Calculated properties

Ca3Ir4Ga4 (I-43m); DFT-r2SCAN; formation enthalpy -0.7 eV/atom
xanthiosite (nickel arsenate); r2SCAN+U; formation enthalpy -1.4 eV/atom; vs expt.: Ni3(AsO4)2 (phase not stated): formation enthalpy -1849.3 kJ/mol, or -1.4744 eV/atom (298.15 K)
tetragonal MgRuGe (I4mm, tetragonal); DFT-r2SCAN; formation enthalpy -0.3 eV/atom
Y3CoAl3Ge2 (P-62m); DFT-r2SCAN; formation enthalpy -0.8 eV/atom
tetragonal BaAg<sub>2</sub>Bi<sub>2</sub> (P4/nmm, tetragonal); r2SCAN+rVV10; formation enthalpy -0.5 eV/atom
La8CoCu2 (C2/m); DFT-r2SCAN; formation enthalpy 0.0 eV/atom
tetragonal Ti<sub>3</sub>TaRu<sub>4</sub> (I4/mmm, tetragonal); DFT-r2SCAN; formation enthalpy -0.7 eV/atom
triclinic AgAu<sub>4</sub>Zn<sub>7</sub> (P-1, triclinic); DFT-r2SCAN; formation enthalpy -0.1 eV/atom